Computed values

Al2AgLiTe4 (Pc) by r2SCAN → volume 30.5 Å³ per atom
BiBO3 (Cc) by HSE06 with spin-orbit coupling → relative weight of the Rashba component in the HSE06 valence-band-edge spin texture 100 %
LiGeB3 (Pa-3) by r2SCAN → ρ 3.24 g cm⁻³, energy relative to competing phases 103 meV/atom, atomization energy per atom 4.92 eV per atom
GaLi3Ge2 (Cmcm), wavelength: 633, thickness: 10 by r2SCAN → b* -2, chroma in the L*a*b* color space 2, solar absorptivity of a planar surface 39 %, visible light transmittance of a film 10 nm thick 38 %, photon-energy span of the hyperbolic band 1.21 eV, variation of reflectance R with polarisation at 633 nm 61 points
Ga13K4GeSb4P5 (I-4), no spin by r2SCAN → ΔEf -0.37 eV per atom
NiZnO2 (R-3m) by r²SCAN+U → computed VBM–CBM gap 2.27 eV
TiMgCuO4 (Imma) by r²SCAN+U → ρ 4.36 g cm⁻³, energy relative to competing phases 71 meV/atom
Sc5Sn3O (P63/mcm) by r²SCAN+rVV10 → volume 19.8 Å³ per atom
Au2MgO4 (C2/c), (010) slab by r2SCAN → γ_surf 0.54 J/m²
Pb2Pt3Sb (Cmcm) by r2SCAN → volume 21.9 Å³ per atom
Al3ZnPd4 (I4/mmm) by r2SCAN → photon-energy span of the hyperbolic band 0.00 eV, chroma in the L*a*b* color space 47, CIELAB lightness 84, redness (a*) 5, b* 47, smallest principal plasma frequency ħω_p 7.99 eV
silicon(IV) sulfide (SiS2) (I-42d) by HSE06 → computed minimum direct energy gap 3.98 eV, ρ 2.00 g cm⁻³, energy relative to competing phases 45 meV/atom; vs experiment: SiS2 (orthorhombic, Ibam): density = 2.02 g/cm³
Ac4AsS3 (I4/mmm) by phonons alone in r²SCAN, at 300 K → electron mean free path λ at 300 K (r2SCAN) 8.8 nm
Os2CaO6 (P-31m) by HSE06 → computed minimum direct energy gap 2.54 eV, computed fundamental gap including spin–orbit effects 2.23 eV
Cd3Li2Te4 (P-43m) by r²SCAN+rVV10 → net magnetization 0.00 μ_B/atom
tungsten(IV) oxide (WO2) (P212121), temperature: 300, grain: 50 by Boltzmann equation in PET-MAD, on a structure that the potential relaxed and DFT didn't → κl,avg (grain size 50 nm, 300 K, MLIP-BTE) 5.38 W/mK
Mg3HgTe4 (P-4m2) by r²SCAN+rVV10 → net magnetization 0.00 μ_B/atom
V3O4 (I-43m) by r2SCAN → rigidity modulus 71 GPa, modulus of elasticity in tension 178 GPa
Cr2AlGa2La3O12 (I-42d) by r2SCAN → net magnetization 0.00 μ_B/atom
Li4Nd3Ge4 (Immm), (121) surface by r2SCAN → workfunction 3.61 eV
Zr4MgC5 (I4/m) by r2SCAN → rigidity modulus 113 GPa, modulus of elasticity in tension 284 GPa
Mn3Te (Cmcm) by r2SCAN → B0 62 GPa
Cu2PdO3 (C2/c), temperature: 300 by r²SCAN+U → r2SCAN+U BTE 4ph share of heat-carrying phonon scattering at T = 300 K 8.1 %, Λ50 (r2SCAN+U phonon BTE, 300 K) 155.2 nm, r2SCAN+U isotope effect P = κ_pure/κ_nat − 1 on the lattice thermal conductivity at 300 K 4.5 %
Co2CaO4 (Fd-3m) by HSE06 → computed minimum direct energy gap 4.29 eV
Zn2GaPN4 (I-42m), temperature: 300, grain: 20 by Boltzmann equation in PET-MAD, on a structure that the potential relaxed and DFT didn't → wave-like tunneling fraction of κL at 300 K from the Boltzmann transport equation with a machine learning potential 0.32 %, relative weight of the four-phonon channel in the scattering of phonons that carry heat, from MLIP-based Boltzmann transport at 300 K 3.4 %, MLIP-BTE mean free path Λ50 at 50% thermal conductivity accumulation at 300 K 299.8 nm, BTE-calculated a-axis lattice thermal conductivity κL at T = 300 K using a machine learning potential (MLP) 54.56 W/mK, κph,b (300 K, MLIP + BTE) 54.56 W/mK, κL,c(300 K) from MLIP + phonon BTE 48.74 W/mK
CuRh5Y6 (Cmmm) by r2SCAN → ρ 7.65 g cm⁻³, energy relative to competing phases 12 meV/atom, atomization energy per atom 5.42 eV per atom, total density of states (TDOS) at EF 0.53 per eV per atom
K2NiF4-type rubidium tetrachlorocadmate by r²SCAN+rVV10 → ΔEf -1.94 eV per atom
NiCs2Se16 (P4212) by HSE06 → computed minimum direct energy gap 2.06 eV
Ga2CdGeAs4 (I-4) by r²SCAN+rVV10 → net magnetization 0.00 μ_B/atom
magnesium potassium phosphate (KMgPO4) (P63) by PBEsol → net magnetization 0.00 μ_B/atom
PdMg5Y (Cmcm) by r2SCAN → B0 52 GPa
silver hexathiohypodiphosphate (Ag2PS3) (P21/c) by TASK → computed TASK band gap indirectness (E_dir − Eg) 0.00 eV